## Sb2Te3, sheet, two layers, parallel, Te over Sb
PBE+D3(BJ) results
lattice constant a: 4.241 Å
mean distance to the nearest neighbour: 3.026 Å
height between the outermost atoms: 17.73 Å
spacing of the two layers' centres: 10.34 Å